Q: What does TM give for MgCdHg₂Se₄ (space group Fmm2)?
A: The calculated E_g is 0.5 eV.

Task: estimate the HSE06 hybrid DFT result for CsRbNiBr₅ (space group Imm2).
Answer: calculated E_g 1.1 eV

Task: estimate the GGA-PBEsol result for Cu₄PbSiS₄Se₂ (space group Cm).
Answer: density of electronic states g(E) within roughly 0.4 eV on either side of the Fermi level 0.329 states/eV per atom

Task: estimate the MACE-MPA-0 (machine-learned potential) result for Sr₂AlSbO₆ (space group Fm-3m).
Answer: ΔE_f -2.7 eV per atom